First-principles data

gaseous SnH(NH2)2⁻ (singlet, anion of: diamidohydridotin) was studied in ωB97X-D3(BJ), where its Hirshfeld charge on Sn equals -0.07 e, its Hirshfeld charge q of the H atom bonded only to the central Sn equals -0.19 e and its Hirshfeld charge per amido ligand equals -0.37 e. gaseous SnF(NH2)3 (name: triamidofluorotin) was studied in ωB97X-D3(BJ), where its Hirshfeld charge on Sn equals 0.74 e, its Hirshfeld charge on F equals -0.33 e and its Hirshfeld charge per amido ligand equals -0.14 e. Within ωB97X-D3(BJ), gaseous SnH2(C2H4) (name: (ethylene)dihydridotin) is found to have a Hirshfeld charge on Sn of 0.13 e, a Hirshfeld charge on each terminal H atom bonded to the central Sn of -0.13 e and a Hirshfeld charge on the C2H4 ligand of 0.13 e. Within ωB97X-D3(BJ), gaseous SnCl2(OMe2) (name: dichloro(dimethyl ether)tin) is found to have a Hirshfeld charge on Sn of 0.38 e, an algebraically smallest Hirshfeld charge of an individual chlorine atom of -0.28 e, a Hirshfeld charge of the most positive chlorine atom of -0.27 e and a Hirshfeld charge on the dimethyl ether ligand of 0.18 e. Within ωB97X-D3(BJ), gaseous SnClI2⁻ (singlet, anion of: chlorodiiodotin) is found to have a Hirshfeld charge on Sn of 0.11 e, a Hirshfeld charge on Cl of -0.37 e and a Hirshfeld charge q(I) per atom of -0.37 e. gaseous SnClI2 (name: chlorodiiodotin) was studied in ωB97X-D3(BJ), where its Hirshfeld charge on Sn equals 0.36 e, its Hirshfeld charge on Cl equals -0.20 e, its Hirshfeld charge q(I) per atom equals -0.08 e, its integrated spin density on the Sn atom (Hirshfeld partitioning) equals 0.50, its integrated spin density on the Cl atom (Hirshfeld partitioning) equals 0.11 and its per-atom I Hirshfeld spin population equals 0.20. Within ωB97X-D3(BJ), gaseous Sn(OH)(Me-amd) (name: (N,N'-dimethylacetamidinato)(hydroxo)tin) is found to have a Hirshfeld charge on Sn of 0.39 e, a Hirshfeld partial charge of the OH fragment of -0.29 e and a Hirshfeld charge on the N,N'-dimethylacetamidinato ligand of -0.10 e. gaseous SnMe3(CH2tBu) (name: trimethyl(neopentyl)tin) was studied in ωB97X-D3(BJ), where its Hirshfeld charge on Sn equals 0.49 e, its Hirshfeld charge on each CH3 ligand equals -0.14 e and its Hirshfeld charge on the neopentyl ligand equals -0.09 e.